Calculated properties

| formula | space group | method | result | measured |
|---|---|---|---|---|
| trigonal intermetallic Na8Ni3Ga4 | P-3m1 | r2SCAN+rVV10 | calculated density 2.56 g/cc; energy relative to competing phases 48 meV per atom; cohesive energy 2.55 eV atom⁻¹; density of states at the Fermi energy 0.43 per eV per atom | - |
| monoclinic Sc3Ti2N5 (scandium titanium nitride) | C2/m | r²SCAN | calculated density 4.76 g/cc; energy relative to competing phases 7 meV per atom; cohesive energy 6.62 eV atom⁻¹; density of states at the Fermi energy 0.27 per eV per atom | - |
| KCuO | I4/mmm | r²SCAN | calculated density 3.36 g/cc; energy relative to competing phases -60 meV per atom; cohesive energy 3.62 eV atom⁻¹ | KCuO (KAgO type, I-4m2): density 3.27 g/cm³ (directly measured density) |
| orthorhombic intermetallic RuBe | Cmcm | r²SCAN | calculated density 8.68 g/cc; energy relative to competing phases 108 meV per atom; cohesive energy 5.29 eV atom⁻¹; density of states at the Fermi energy 0.54 per eV per atom | - |